As on C's site next to interstitial C in C (Fd-3m) (charge +2, spin 1/2, about Cs symmetry, nucleus: C with 4 C at 1.48 to 1.58 Å, 2.2 Å from the atom with the most spin, mean of 2 alike) was studied in HSE06, where its smallest-magnitude principal value of the ¹³C hyperfine tensor equals 22.6 MHz, its principal ¹³C hyperfine coupling constant of intermediate magnitude equals 23.3 MHz, its largest-magnitude principal value of the ¹³C hyperfine tensor equals 30.8 MHz and its core polarisation term of the ¹³C isotropic HFCC equals -1.49 MHz. A Cl atom (bonded to P; one of 3 alike) of intact adsorbed PCl3 on bare α-Al2O3 (0001) substrate (θ = 0.73 nm⁻²) was studied in HSE06 ΔSCF on r²SCAN+rVV10 geometries (remark: not checked against measurements; at best metastable, as a reacted form is lower; less sure, as electrons probably drifted into a level that the hole pulls down), where its chemical shift ΔE_b of the chlorine 2p3/2 binding energy relative to chlorine bonded to phosphorus in PCl3 vapour equals -0.01 eV. Within transition-state theory on RPBE with PBEsol's prefactor, an isolated Ti adatom on Pt(111) under 3% biaxial tensile strain (remark: not checked against measurements; the prefactor is assumed, and may be tenfold off) is found to have a rate constant k_ex(25 °C) per path for exchange with a surface atom of 220000 s⁻¹, a rate constant k_ex(100 °C) per path for exchange with a surface atom of 6.5e+06 s⁻¹, a rate constant k_ex(250 °C) per path for exchange with a surface atom of 3.1e+08 s⁻¹ and a rate constant k_ex(400 °C) per path for exchange with a surface atom of 2.6e+09 s⁻¹. Within PBEsol at r²SCAN's lattice, the F_O–B_Be pair in wurtzite beryllium oxide (charge -1, C1 symmetry, atom: the defect's B, with 2 O and 2 Be as neighbours) is found to have a highest single-atom vibrational wavenumber with all other atoms frozen of 851 cm⁻¹. The point defect Mg_Si in hafnon (hafnium silicate) (chemical potentials referenced to the elemental phases) was studied in r²SCAN with HSE06 band edges (remark: not converged with the cell's size; not checked against measurements), where its formation energy (E_F = E_g/2) equals 3.26 eV and its favoured charge state with the Fermi energy at the middle of the band gap equals -2 e. Within rev-vdW-DF2, O migration at Rh(100) (toward the bulk) (1.7 O atoms/nm², from the lowest-energy site within 2.15 Å below the surface to the lowest-energy site at a depth of 2.15–4.3 Å) (remark: not checked against measurements; the saddle leads to a state with a displaced host atom; not the effective barrier, as the route passes a lower minimum that would trap the atom) is found to have an energy of the saddle point relative to the starting site, without zero-point energy of 2.30 eV. An ordered monolayer of the amine C4H11N (R-NH2 → RNH2*, R = butyl) on bare β-Mo2N(001) (5.54 molecules per nm², 1 per cell) was studied in rev-vdW-DF2 (remark: this kind of calculation missed its lab check; r2SCAN+rVV10's magnetism here may be an artefact; such changes were mostly too negative; its size may be too small, as electrons can leak through the layer), where its work function change upon coating equals -2.52 eV. Within BEEF-vdW on rev-vdW-DF2 geometries, an ordered monolayer of the amine C12H27N (R-NH2 → RNH2*, R = dodecyl) on bare θ-TaN(0001), ending in Ta (5.38 molecules per nm², 2 per cell) (remark: this kind of calculation missed its lab check; such changes were mostly too negative) is found to have a work function change upon coating of -3.10 eV. the reaction Ru(chd)(CO)3* + O* → Ru(CO)3* + cyclo[CH(O)CH2CH2CHCHCH]* on Ru(10-15) (chd: 1,3-cyclohexadiene) was studied in harmonic transition-state theory on r²SCAN+rVV10//rev-vdW-DF2 (remark: the same calculation in rev-vdW-DF2 missed its lab check on barriers; the barrier may be far too high, as the path may not begin at the reactant's lowest pose; only an estimate, as no saddle converged), where its log10 of the forward rate coefficient in s⁻¹ per surface site at 200 °C, for unit coverages of the reactants equals -18.9, its log10 of the forward rate coefficient in s⁻¹ per surface site at 300 °C, for unit coverages of the reactants equals -13.0 and its log10 of the forward rate coefficient in s⁻¹ per surface site at 400 °C, for unit coverages of the reactants equals -8.9. The band of the antisymmetric Ru-O stretch of O bonded to three Cu and Ru (mixed with the symmetric Cu-O stretch of O bonded to three Cu; antisymmetric Cu-O stretch of O bonded to three Cu and Ru; one mode per cell) at the reacting site after the step RuO4 → RuO3* + O* on clean Cu(111) surface (0.9 nm² surface cell) was studied in rev-vdW-DF2 (remark: not checked against measurements; the product may have lower forms), where its I_IR per cell (E ⊥ surface) equals 0.2 km/mol. SiBr3 on the Si-terminated (110) surface of Mo5Si3 was studied in rev-vdW-DF2, where its net QTAIM charge on the adsorbate equals -0.72 e, its ΔΦ upon adsorption (1 adsorbate per 1.01 nm²) equals -0.03 eV and its ω_max of the adsorbate (harmonic) equals 283 cm⁻¹. Within PBEsol ΔSCF on r²SCAN+rVV10 geometries, a surface Si atom (bonded to 4 Ni and Si, and to C of the adsorbate; 0.2 Å above the adsorbate-free surface's top heavy atom) beside intact adsorbed HCHO on bare NiSi(010), in the setting Pnma, whose b is the shortest axis (coverage 0.89 per nm²) (remark: its lab check passed, but had no case like this; the thin slab distorts; the surface is metastable, as it has a lower form) is found to have a Si 2p3/2 core-level binding energy relative to E_F (calibrated against one experimental peak) of 99.44 eV and a silicon 2p3/2 core-electron binding energy shift (ΔCEBE) from the same level in the substrate of -0.33 eV. The point defect Fe_Ge in rutile germanium dioxide (P42/mnm) (charge -1, spin 5/2, about D2h symmetry, nucleus: Ge with 6 O at 1.85 to 1.93 Å, 3.42 Å from the atom with the most spin, mean of 4 alike) was studied in PBEsol on HSE06 geometries, where its C_Q(⁷³Ge) equals 10.8 MHz and its Voronoi spin population of the atom equals 0.005 electrons. Within r²SCAN+rVV10//rev-vdW-DF2, the reaction (CH3)2NNH2* → N(CH3)2* + NH2* on Mo(110) precovered with 1.1 PhMe per nm² (1.75 nm² cell) (remark: the same calculation in rev-vdW-DF2 missed its lab check on clean surfaces' barriers) is found to have an activation energy from the adsorbed reactant of 0.41 eV. amorphous InGaZnO4 with one added Ni atom (charge state q = +3, electron chemical potential at midgap, average over the cells' most stable sites) was studied in DD-PBE0 on r²SCAN geometries (remark: not checked against measurements; a learned potential made the glass), where its solution energy relative to a free Ni atom equals -5.61 eV. The H_i–V_Y pair in cubic yttrium oxide (charge -1, spin 1/2, on the Y site with 6 O at a mean 2.28 Å, about C1 symmetry, nucleus: Y with 6 O at 2.21 to 2.35 Å, 2.34 Å from the atom with the most spin) was studied in PBEsol on HSE06 geometries (remark: this charge is never the stable one), where its Voronoi spin population of the atom equals -0.008 electrons. The N_O–Ga_In pair in c-indium oxide (charge +2, spin 1/2, on the In site with 6 O at a mean 2.19 Å, about C1 symmetry, nucleus: N with 1 O at 1.36 Å, 1 Ga at 1.92 Å and 1 In at 2.54 Å, part of the defect and with the most spin) was studied in r²SCAN on HSE06 geometries, where its C_Q(¹⁴N) equals -5.06 MHz and its Voronoi spin population of the atom equals 0.702 electrons. solid Ce(C13H23)3 (C13H23 has SMILES C=C(C=C([CH2-])C(C)(C)C)C(C)(C)C) (molecular crystal, space group P-1, 2 formula units per primitive cell) was studied in PBE0-D4//rev-vdW-DF2 (remark: the same calculation in rev-vdW-DF2 missed its lab check on differences between like compounds), where its static sublimation energy without vibrational contributions equals 137.7 kJ mol⁻¹, its heat of sublimation at 298 K (approximated as static energy − 2RT) equals 132.7 kJ mol⁻¹ and its D4 dispersion contribution to the static sublimation energy equals 169.4 kJ mol⁻¹. gaseous BMe2(SiMe3) (name: dimethyl(trimethylsilyl)borane) was studied in binary-encounter-Bethe (BEB) theory on Hartree-Fock orbitals with an ωB97M-V threshold (remark: not checked against measurements), where its Maxwellian electron-impact ionization rate coefficient at T_e = 2 eV equals 4.6e-16 m³/s, its Maxwellian electron-impact ionization rate coefficient at T_e = 3 eV equals 3.7e-15 m³/s, its Maxwellian electron-impact ionization rate coefficient at T_e = 5 eV equals 2.5e-14 m³/s and its Maxwellian electron-impact ionization rate coefficient at T_e = 10 eV equals 1.4e-13 m³/s. the Ga vacancy (V_Ga) near the Al2O3/Ga-terminated GaAs(001) interface (9.0 Å into the GaAs from interface 2, the lower cation-terminated (001) face of GaAs against Al2O3, at a site bonded to 4 As) was studied in r²SCAN (remark: one site in one model; the same calculation in HSE06 missed its lab check), where its defect effective U parameter centered on charge state -2 equals 0.36 eV. gaseous TiCl2(OMe)2 (name: dichlorodimethoxotitanium) was studied in G0W0@ωB97X-D3(BJ)//ωB97X-D3(BJ) (remark: not checked against measurements), where its binding energy of occupied level 1 counted down from the HOMO, degenerate levels counted once equals 11.0 eV, its binding energy of occupied level 2 counted down from the HOMO, degenerate levels counted once equals 11.2 eV, its binding energy of occupied level 3 counted down from the HOMO, degenerate levels counted once equals 11.9 eV, its binding energy of occupied level 4 counted down from the HOMO, degenerate levels counted once equals 11.9 eV, its binding energy of occupied level 5 counted down from the HOMO, degenerate levels counted once equals 12.3 eV and its binding energy of occupied level 6 counted down from the HOMO, degenerate levels counted once equals 12.5 eV. Within PBEsol, Ca-Nb co-doped wurtzite GaN with 25% Ca and 12.5% Nb on the cation sites (relaxed lattice parameters and positions (zero stress), one Ga30Ca12Nb6N48 SQS, no configurational averaging) (remark: not checked against measurements) is found to have an open-circuit longitudinal sound velocity along the c axis of 5.64 km/s. Within r²SCAN+rVV10, a shorted capacitor of tetragonal (P42/nmc) ZrO2 (100) between Ir(110) electrodes (8 cation planes thick, clamped to the polar phase's lattice, pseudocubic indices, fourfold axis in the plane along the polar phase's long axis, fcc Ir strained to fit the film, abrupt single-domain model) (remark: not checked against measurements) is found to have a normal component of the zero-field polarization for the geometry of the film's central layers, measured from centrosymmetric cubic fluorite of 3.2 μC/cm², a D (mid-film) of 3.4 μC/cm² and a mid-film ε_⊥ (vs. bulk clamped to the film's in-plane lattice) of 0.2 %. Within HSE06 ΔSCF, an O atom (bonded to 3 Zr at 2.09 to 2.21 Å; 2.5 Å from the defect's centre; 2.7 Å into the amorphous ZrO2 from the interface) at an O vacancy (charge -2; 4.2 Å into the amorphous ZrO2 from the interface) in a stack of amorphous ZrO2 film on amorphous Al2O3 (remark: atoms' shifts narrowly missed their lab check; one small model of the interface) is found to have an O 1s CLS vs. the same atom with the defect absent of -0.47 eV.